(010) Co₂NiGa₃ surface (#11) by RPBE => dissociative adsorption barrier of gas-phase H₂ (RPBE) 0.21 eV, RPBE activation energy for H₂* dissociation 0.11 eV, DFT-RPBE adsorption energy Ead of molecularly adsorbed H₂ -0.20 eV, E_ads(dissociated H₂, adjacent fragments, RPBE) -0.22 eV
TaVO₅ (#85) by HSE06 => calculated minimum direct energy gap 3.44 eV
C: diamond with 4 H added, in charge state −1, structure 6195a1 by r²SCAN => energy relative to the starting structure -2.26 eV
threefold vacancy beside Mg in polar HfO2 at Δμ(O) = −3.9 eV by VASP (PBEsol, Makov-Payne) => first-electron optical trap depth 2.10 eV, binding energy (BE) 1.67 eV